{"compound": "LiCoF4", "space_group": "P2_1/c", "system": "(010)-oriented surface, 7.2 Å slab", "method": "PBE", "remark": "not the ground state", "maximum spin magnetic moment on a single atom [μB]": 2.803}
{"compound": "SnCuO2", "space_group": "P4mm", "system": "two-dimensional structure, number of layers: 2", "method": "PBE+U+D3", "remark": "doubtful", "density of electronic states g(E) within roughly 0.2 eV on either side of the Fermi level [states/eV per atom]": 0.287}
{"compound": "RuNiSi2", "space_group": "P21", "system": "Ir substituting for Ru, 12.5% Ir", "method": "LDA", "calculated E_LUMO − E_HOMO [eV]": 0.000}
{"compound": "Mg2SnGeO6", "space_group": "R3", "system": "neutral antisite Mg on the Ge sublattice, 40-atom supercell, elemental reference states", "method": "MACE-MPA-0 (machine-learned potential)", "formation energy [eV]": 1.33}
{"compound": "Ti2AlN", "space_group": "P6_3/mmc", "system": "neutral Ti vacancy defect, 32-atom supercell, elemental reference states", "method": "SevenNet-l3i5 (machine-learned potential)", "formation energy [eV]": 2.92}
{"compound": "CdHgZnSe3", "space_group": "Imm2", "system": "Ga atom occupying a Hg lattice site, site fraction 1/5", "method": "PBEsol", "remark": "doubtful", "substitutional energy [eV]": -0.25}
{"compound": "GeSb2SeTe3", "space_group": "R3m", "system": "two-dimensional structure, number of layers: 2", "method": "rev-vdW-DF2", "remark": "doubtful", "WF [eV]": 5.37}
{"compound": "CdPbSeTe", "space_group": "P3m1", "system": "(11-20)-oriented surface, 4.6 Å slab", "method": "optB88-vdW", "calculated minimum direct band gap [eV]": 2.221}
{"compound": "PtPdZn2", "space_group": "Pmmm", "system": "(110) surface, 4.4 Å film", "method": "PBE", "WF [eV]": 4.71}
{"compound": "WHfSe4", "space_group": "Cm", "method": "optB88-vdW", "lowest zone-centre optic mode frequency (negative when imaginary) [cm⁻¹]": 73.43}
{"compound": "TiSeTe", "space_group": "P3m1", "system": "two-dimensional structure, number of layers: 2", "method": "PBE+D3(BJ)", "calculated band gap Eg [eV]": 0.00}
{"compound": "ThRh2", "space_group": "P6_3/mmc", "system": "(10-10)-oriented surface, 4.0 Å slab", "method": "PBEsol", "WF [eV]": 3.39}